{"formula": "Ga4Si2As2TeSe3", "sg": "P3m1", "xc": "HSE06", "theoretical band gap E_g [eV]": 1.0}
{"formula": "Na7CN2", "sg": "R-3m", "xc": "r2SCAN", "ΔH_f [eV atom⁻¹]": -0.3}
{"formula": "Rb2NaCaBiSe", "sg": "P4/nmm", "case": "donors: 10, acceptors: 10, bias: 0.3", "xc": "HSE06 with spin-orbit coupling", "theoretical offset of the lowest direct gap above the band gap [eV]": 0.00, "n-side electron DOS mass [m0]": 0.23}
{"formula": "NaCl-type thulium monosulfide", "xc": "r²SCAN+rVV10", "width of the transparency window above the lowest plasmon [eV]": 0.00, "energy width of the hyperbolic regime [eV]": 0.00, "C* (CIE L*C*h)": 24, "L* value": 92, "a* value": -4, "b* (yellowness/blueness)": 24}
{"formula": "GaRh3O6", "sg": "No. 7", "xc": "r2SCAN", "modulus of elasticity in shear [GPa]": 106, "elastic modulus [GPa]": 278}
{"formula": "Cs2HgGeTe4", "sg": "No. 15", "xc": "r²SCAN+rVV10", "modulus of elasticity in shear [GPa]": 5, "elastic modulus [GPa]": 13}
{"formula": "PbNi2F6", "sg": "No. 162", "xc": "r²SCAN+U", "remark": "the magnetic order is undecided", "magnetization M [Bohr magnetons per atom]": 0.0}
{"formula": "Zr3Ag", "sg": "Fm-3m", "xc": "r²SCAN+rVV10", "incompressibility [GPa]": 96}
{"formula": "HfTeS", "sg": "No. 164", "xc": "PBEsol with the coupling to phonons", "remark": "relaxed again to a volume 9% smaller than its try's", "electronic specific heat coefficient γ [mJ/(mol K²)]": 3.31}
{"formula": "LiZnGaSb2", "sg": "P-4m2", "case": "temperature: 300", "xc": "Boltzmann equation in PET-MAD, on a structure that the potential relaxed and DFT didn't", "Tr(κ_L)/3 at 300 K (BTE, ML interatomic potential) [W/m·K]": 5.20, "lattice thermal conductivity along the most conductive direction at 300 K from the Boltzmann transport equation with a machine-learned potential [W/m·K]": 5.30, "lowest principal lattice thermal conductivity (LTC) at 300 K from a phonon BTE calculation with a machine learning potential (MLP) [W/m·K]": 4.99, "κ_L,max/κ_L,min at 300 K (MLIP, BTE)": 1.06, "directionally averaged lattice thermal conductivity κ_L of the isotopically pure crystal at 300 K from the phonon BTE with an ML potential [W/m·K]": 5.25, "mean frequency-normalised phonon linewidth at 300 K from MLIP-based Boltzmann transport [%]": 2.43}
{"formula": "SiC (silicon carbide)", "sg": "No. 58", "case": "carriers: holes", "xc": "PBEsol, with HSE06's band energies", "μ_h (best axis, full matrix elements) [cm² V⁻¹ s⁻¹]": 200, "μ(m*_DOS/m_0)^(3/2) for holes [cm² V⁻¹ s⁻¹]": 380, "momentum relaxation time τ_m for holes [fs]": 93, "absolute value of the Seebeck coefficient S at p = 10¹⁸ cm⁻³ (p-type, same model) [μV/K]": 530, "acoustic scattering fraction of the p-type resistivity ρ_ac/ρ (nearest 5%) [%]": 30, "density of states effective mass m*_d of holes from HSE06 bands [m0]": 1.94}
{"formula": "ScWC", "sg": "F-43m", "xc": "r2SCAN", "ΔH_f [eV atom⁻¹]": -0.2}
{"formula": "Ba2SrWO6", "sg": "No. 14", "case": "temperature: 300", "xc": "HSE06", "κ_L along the highest-κ_L direction (BTE, HSE06, 300 K) [W/m·K]": 1.02, "average isotopically pure lattice thermal conductivity at 300 K (BTE, HSE06) [W/m·K]": 0.99, "HSE06-BTE ratio of four-phonon to total scattering for heat-conducting modes at T = 300 K [%]": 22.1, "Λ at κ_cum/κ_L = 0.5 (HSE06 phonon BTE, 300 K) [nm]": 2.5, "phonon thermal conductivity along a at 300 K from the BTE with HSE06 force constants [W/m·K]": 1.00, "HSE06-BTE κ_l ∥ b at 300 K [W/m·K]": 1.00}
{"formula": "WO3 (tungsten trioxide)", "sg": "No. 184", "case": "temperature: 300", "xc": "r2SCAN", "lattice thermal conductivity along [001] at 300 K obtained by solving the BTE with r2SCAN force constants [W/m·K]": 8.74}
{"formula": "Cd2SnSiP4", "sg": "No. 82", "xc": "r²SCANh", "theoretical band gap E_g [eV]": 2.1}
{"formula": "WMoTe4", "sg": "No. 8", "xc": "r2SCAN", "mass per unit volume [g/cc]": 8.00, "signed distance to the hull of all other phases (positive above) [meV per atom]": 19, "cohesive energy [eV atom⁻¹]": 3.97}
{"formula": "Ca4Mn3O3(BO3)3(CO3)", "sg": "P63", "xc": "r²SCAN+U", "maximum atomic magnetic moment μ_max [μB]": 3.31, "J_s [T]": 0.49, "energy advantage of parallel spin alignment over the best alternative arrangement [meV per magnetic atom]": 1}
{"formula": "Zr6C2ON2", "sg": "C2/m", "xc": "r2SCAN", "cell volume per atom [Å^3/atom]": 14}
{"formula": "Sr2Mg2Cu3Zn12", "sg": "No. 166", "xc": "r2SCAN", "magnetization M [Bohr magnetons per atom]": 0.0}
{"formula": "LuZrCo4", "sg": "No. 216", "case": "(110) surface, spin polarization neglected", "xc": "PBEsol", "vacuum work function [eV]": 4.1}
{"formula": "Y2SeI2", "sg": "P-3m1", "xc": "r²SCAN+rVV10, from the optical spectrum", "plasma frequency ω_p of the free electrons [eV]": 2.04}
{"formula": "GaSi4As", "sg": "No. 19", "xc": "r²SCANh", "ΔH_f [eV atom⁻¹]": -0.1}
{"formula": "AgFeGe2O6", "sg": "No. 15", "xc": "r²SCAN+U", "maximum atomic magnetic moment μ_max [μB]": 3.98, "J_s [T]": 0.00, "energy advantage of parallel spin alignment over the best alternative arrangement [meV per magnetic atom]": -26}
{"formula": "Bi2Hg3O6", "sg": "R-3c", "case": "(01-12) surface", "xc": "r²SCAN+rVV10", "remark": "perhaps lowered by a distortion", "surface energy per unit area [J m-2]": 0.3}
{"formula": "Cr9O14", "sg": "No. 155", "xc": "r²SCAN+U", "mass per unit volume [g/cc]": 4.70, "signed distance to the hull of all other phases (positive above) [meV per atom]": 36}
{"formula": "Ti2VMoC4", "sg": "No. 166", "case": "(01-18) surface", "xc": "r2SCAN", "surface energy per unit area [J m-2]": 1.5}
{"formula": "Sr2GaIrAsO3", "sg": "No. 129", "xc": "PBEsol", "mass per unit volume [g/cc]": 7.61, "signed distance to the hull of all other phases (positive above) [meV per atom]": 44, "N(E_F) [per eV per atom]": 0.17}
{"formula": "CoFe3S4", "sg": "No. 121", "xc": "r2SCAN", "maximum atomic magnetic moment μ_max [μB]": 3.16, "J_s [T]": 0.08, "magnitude of the spin polarisation P at the Fermi energy [%]": 16}
{"formula": "Bi8SiF6", "sg": "No. 1", "xc": "HSEsol", "theoretical band gap E_g [eV]": 0.7}
{"formula": "Sc3HfRh4SbTe3", "sg": "P-42m", "xc": "r²SCAN+rVV10", "magnetization M [Bohr magnetons per atom]": 0.0}
{"formula": "AcTaO4", "sg": "No. 14", "xc": "r2SCAN", "average sound velocity v_m [km/s]": 2.63, "maximum sound velocity over all directions [km/s]": 4.93, "minimum acoustic velocity v_min over all propagation directions [km/s]": 1.93, "polycrystalline acoustic impedance [MRayl]": 43.2, "Cahill–Watson–Pohl κ_L,min at T = 300 K [W/m·K]": 0.82}
{"formula": "SnGeTeSe", "sg": "R3m", "xc": "r²SCAN+rVV10", "magnetization M [Bohr magnetons per atom]": 0.0}